DFT results

MgZr2As2 (P4/mbm), Sc substituting for Zr, 1 in 12 by HSE → substitution energy E_sub -0.3 eV
HfPtS3Se, 2D form by r2SCAN+D3(BJ) (remark: doubtful) → ionisation energy 6.4 eV
Sr2ZnPAs (Cmc21, orthorhombic), (100) surface, thickness t = 4.2 Å by HISS → electron affinity χ 2.2 eV
CdZn4SeTe4 (Imm2), (100) surface, 4.3 Å film by r²SCAN → surface energy 0.3 J/m²
SrB2PtO6 (R-3) by GGA-PBEsol → G_VRH 46.75 GPa, Young's modulus E in the Hill approximation 124.8 GPa, elastic stiffness constant C11 242.7 GPa, elastic stiffness constant C12 101.7 GPa
RuPSe (P21/c, monoclinic), Te_P center, x_Te = 12.5% by r²SCAN → unit cell dimension a 6.009 angstrom, b-axis length 5.987 angstrom, c 6.073 angstrom, average of the 4 shortest interatomic distances from the doping site 2.542 angstrom, change in cell volume per atom 3.459 %
Sr2AuAl7 (P4mm), neutral Au interstitial, 40-atom cell by r²SCAN → average DOS within approximately ±0.4 eV of the Fermi level 0.292 states/eV per atom
Pb2Bi2S5 (P-3m1, trigonal), 2D form, 2-layer-thick film by HSE → theoretical band gap 1.3 eV